Computed values

dissociative electron capture by gaseous RuOI to give RuI + O⁻ / ωB97M-V//ωB97X-D3(BJ) (remark: not checked against measurements; unsure, as CCSD(T) disagrees; a ground state's spin is unsure) / thermodynamic threshold energy at 0 K 2.92 eV
gas-phase dissociative electron attachment e⁻ + SeH(OMe) → SeH⁻ + OCH3 / ωB97M-V//ωB97X-D3(BJ) (remark: not checked against measurements) / thermodynamic threshold energy at 0 K -0.01 eV
gas-phase ion-pair formation e⁻ + Si(nPr)Cl3 → Si(nPr)Cl2⁺ + Cl⁻ + e⁻ / CCSD(T)//ωB97X-D3(BJ) (remark: not checked against measurements) / thermodynamic threshold energy at 0 K 8.31 eV
gas-phase dissociative electron attachment e⁻ + NtBu → tBu⁻ + N, parent molecule: tert-butylnitrene / r2SCAN-D4//ωB97X-D3(BJ) (remark: not checked against measurements) / thermodynamic threshold energy at 0 K 3.18 eV
the gas-phase ion-pair formation e⁻ + PPhCl2 → PPhCl⁺ + Cl⁻ + e⁻ / r2SCAN-D4//ωB97X-D3(BJ) (remark: not checked against measurements) / thermodynamic threshold energy at 0 K 7.13 eV
gas-phase electron-impact dissociative ionization Ir(PH3) + e⁻ → Ir⁺ + PH3 + 2e⁻ / CCSD(T)//ωB97X-D3(BJ) (remark: not checked against measurements; a ground state's spin is unsure) / thermodynamic threshold energy at 0 K 10.85 eV
SiF⁻ formation through loss of neutral NH3 in DEA to gaseous SiF(NH3) / B2GP-PLYP-D3(BJ)//ωB97X-D3(BJ) (remark: not checked against measurements) / thermodynamic threshold energy at 0 K -0.02 eV
gas-phase dissociative electron attachment e⁻ + EtCOMe → CH3C(O)CH2⁻ + CH3, parent molecule: 2-butanone / ωB97M-V//ωB97X-D3(BJ) (remark: not checked against measurements) / thermodynamic threshold energy at 0 K 1.90 eV
dissociative ionization of gas-phase Ga(O)H by electron impact to give GaH⁺ + O + 2e⁻ / B2GP-PLYP-D3(BJ)//ωB97X-D3(BJ) (remark: not checked against measurements) / thermodynamic threshold energy at 0 K 12.80 eV
gas-phase dissociative electron attachment e⁻ + Nb(OEt) → Nb + OEt⁻ / CCSD(T)//ωB97X-D3(BJ) (remark: not checked against measurements) / thermodynamic threshold energy at 0 K 2.67 eV
dissociative ionization of gas-phase IrO2H by electron impact to give IrO2⁺ + H + 2e⁻ / r2SCAN-D4//ωB97X-D3(BJ) (remark: not checked against measurements) / thermodynamic threshold energy at 0 K 14.07 eV
gas-phase dissociative electron attachment e⁻ + CuF(vtms) → Cu(vtms)⁻ (as loosely held pieces) + F, vtms: vinyltrimethylsilane / PBE0-D3(BJ)//ωB97X-D3(BJ) (remark: not checked against measurements) / thermodynamic threshold energy at 0 K 4.63 eV
gas-phase ion-pair formation e⁻ + ZrCl3(NHMe) → ZrCl3⁻ + NHMe⁺ (rearranged) + e⁻ / r2SCAN-D4//ωB97X-D3(BJ) (remark: not checked against measurements; a ground state's spin is unsure) / thermodynamic threshold energy at 0 K 8.79 eV
dissociative ionization of gas-phase LuCl3 by electron impact to give LuCl2⁺ + Cl + 2e⁻ / ωB97M-V//ωB97X-D3(BJ) (remark: not checked against measurements) / thermodynamic threshold energy at 0 K 12.18 eV
dissociative electron capture by gaseous BHBr2 to give BHBr + Br⁻ / B2GP-PLYP-D3(BJ)//ωB97X-D3(BJ) (remark: not checked against measurements) / thermodynamic threshold energy at 0 K 1.11 eV
gas-phase ion-pair formation e⁻ + IrCp(cod) → IrCp⁻ + cod⁺ + e⁻, cod: 1,5-cyclooctadiene / B2GP-PLYP-D3(BJ)//ωB97X-D3(BJ) (remark: not checked against measurements) / thermodynamic threshold energy at 0 K 13.05 eV
gas-phase reaction e + BF → F⁺ + B + 2e / CCSD(T)//ωB97X-D3(BJ) (remark: not checked against measurements) / thermodynamic threshold energy at 0 K 25.08 eV
ionizing collision of an electron with a free BF2Br molecule producing BFBr + F⁺ + 2e / r2SCAN-D4//ωB97X-D3(BJ) (remark: not checked against measurements) / thermodynamic threshold energy at 0 K 24.52 eV
the gas-phase dissociative electron attachment e⁻ + NiO2 → NiO + O⁻ / CCSD(T)//ωB97X-D3(BJ) (remark: not checked against measurements; a ground state's spin is unsure) / thermodynamic threshold energy at 0 K 1.27 eV
the gas-phase dissociative ionization e⁻ + MoO2FCl → MoO2F⁺ + Cl + 2 e⁻ / ωB97M-V//ωB97X-D3(BJ) (remark: not checked against measurements) / thermodynamic threshold energy at 0 K 13.80 eV
dissociative ionization of gas-phase MoOFCl by electron impact to give MoOCl⁺ + F + 2e⁻ / ωB97M-V//ωB97X-D3(BJ) (remark: not checked against measurements) / thermodynamic threshold energy at 0 K 13.90 eV
OH⁺ + HfCl(OH) + 2e⁻ fragmentation channel of gas-phase HfCl(OH)2 under electron impact / ωB97M-V//ωB97X-D3(BJ) (remark: not checked against measurements; the spin-orbit correction may lower a closed shell slightly too much) / thermodynamic threshold energy at 0 K 18.42 eV
dissociative ionization of gas-phase IrCl2Br by electron impact to give IrCl2⁺ + Br + 2e⁻ / ωB97M-V//ωB97X-D3(BJ) (remark: not checked against measurements) / thermodynamic threshold energy at 0 K 11.88 eV
the gas-phase dissociative electron attachment e⁻ + MgH(NHMe) → Mg(NHMe) + H⁻ / CCSD(T)//ωB97X-D3(BJ) (remark: not checked against measurements) / thermodynamic threshold energy at 0 K 2.26 eV
the gas-phase dissociative ionization e⁻ + TiCpMe → TiMe + Cp⁺ + 2 e⁻ / r2SCAN-D4//ωB97X-D3(BJ) (remark: not checked against measurements) / thermodynamic threshold energy at 0 K 12.30 eV
gas-phase dissociative ionization e⁻ + iPrCpH → iPrCp⁺ (rearranged) + H + 2 e⁻, parent molecule: 1-isopropylcyclopentadiene / ωB97M-V//ωB97X-D3(BJ) / thermodynamic threshold energy at 0 K 10.44 eV
gas-phase EI fragmentation pathway NiCl2(C2H4) + e⁻ → [NiCl2]⁺ + C2H4 + 2e⁻ / ωB97M-V//ωB97X-D3(BJ) (remark: not checked against measurements; a ground state's spin is unsure; spin-contaminated) / thermodynamic threshold energy at 0 K 11.98 eV
dissociative ionization of gas-phase H2Se by electron impact to give SeH⁺ + H + 2e⁻ / CCSD(T)//ωB97X-D3(BJ) (remark: not checked against measurements) / thermodynamic threshold energy at 0 K 13.04 eV
the gas-phase dissociative electron attachment e⁻ + SiF(OMe) → SiF⁻ + OCH3 / PBE0-D3(BJ)//ωB97X-D3(BJ) (remark: not checked against measurements) / thermodynamic threshold energy at 0 K 3.78 eV
the gas-phase dissociative ionization e⁻ + ZrCl(NH2) → ZrCl + NH2⁺ + 2 e⁻ / r2SCAN-D4//ωB97X-D3(BJ) (remark: not checked against measurements; a ground state's spin is unsure) / thermodynamic threshold energy at 0 K 15.35 eV
gas-phase reaction e + AgBr → Ag⁺ + Br + 2e / ωB97M-V//ωB97X-D3(BJ) (remark: not checked against measurements; includes a large, rough spin-orbit shift) / thermodynamic threshold energy at 0 K 10.13 eV
gas-phase dissociative ionization e⁻ + Cu(acac)(CO) → Cu(acac)⁺ + CO + 2 e⁻, acac: acetylacetonato / ωB97M-V//ωB97X-D3(BJ) (remark: not checked against measurements; the double hybrid and the other functionals disagree) / thermodynamic threshold energy at 0 K 9.13 eV